First-principles data

Within PBEsol, Y₂Zr₂BiSb (Cmcm) is found to have a cell volume per atom of 25.0 Å³/atom.
Within r²SCAN, In₃AlGa₂As₃Sb₃ (P31m) is found to have a cell volume per atom of 28.8 Å³/atom.